First-principles data

HSEsol run on O₂Ti (space group P3₂21, no. 154) finished: theoretical energy gap = 4.89 eV [measured: O2Ti (phase not stated): band gap = 3.03 eV (0 K)]
WC run on MnS₄Sr₂ (space group I4/mmm, no. 139), (001) biaxial strain, ε = +2.4% finished: DOS within ~0.2 eV of EF = 0.509 states/eV per atom, spin polarization ratio near the Fermi energy = 23.40 %, largest on-site spin moment = 3.042 μ_B
PBE+D3(BJ) run on PSSe (space group C2/m, no. 12) (remark: doubtful) finished: average electron effective mass = 0.32 mₑ
DFT-PBEsol run on SbSe₂Te₂V (space group P2/m, no. 10), (100) biaxial strain, ε = +2% (remark: doubtful) finished: E(ε) − E(0) = 5.756 meV atom⁻¹
SevenNet-0+D3(BJ) (machine-learned potential) run on ordered WS₁.₇₅Se₀.₂₅ (space group P3m1, no. 156), P = 2 GPa finished: V/N = 17.2 Å³ per atom
SevenNet-l3i5 (machine-learned potential) run on CdF₃H₃Pb (space group Pmmm, no. 47) finished: formation energy per atom = -0.69 eV/atom
MACE-MPA-0 (machine-learned potential) run on As₃O₈Y (space group Cm, no. 8) finished: V/N = 11.5 Å³ per atom
DFT-r2SCAN run on Fe₄NaO₁₂V₃ (space group P1̄, no. 2) finished: largest on-site spin moment = 4.080 μ_B
PBE+D3(BJ) run on rock-salt SnP (space group Fm-3m) finished: DOS within ~0.2 eV of EF = 0.313 states/eV per atom, average electron speed at the Fermi level = 14.08 10⁵ m/s
DFT-PBEsol run on Pd (space group Fm-3m) finished: bulk modulus B0 = 206 GPa [measured: bulk modulus = 193 GPa (fcc, 298 K, from elastic constants)]
GLLB-SC run on ordered AlP₀.₅As₀.₅ (space group P3m1, no. 156), strained +2.4% in shear between [0001] and [11̄00] finished: hole eff. mass (directional harmonic avg.) = 0.411 mₑ
SevenNet-l3i5 (machine-learned potential) run on Ge₂Sn (space group P3m1, no. 156) finished: V/N = 27.2 Å³ per atom
DFT-r2SCAN run on Ti3MoN2 (space group Imm2), -1% biaxial strain in the (100) plane finished: V/N = 12.3 Å³ per atom
PET-MAD-S 1.6 (machine-learned potential) run on Al₂CuSn (space group P4mm, no. 99) finished: V/N = 17.2 Å³ per atom
DFT-r2SCAN run on GeMg₂N₄Si (space group Pc, no. 7) finished: theoretical energy gap = 4.06 eV
DFT-PBEsol run on AlC₂MgNi₆ (space group P4/mmm, no. 123), (001) biaxial strain, ε = +3% finished: DOS within ~0.2 eV of EF = 0.569 states/eV per atom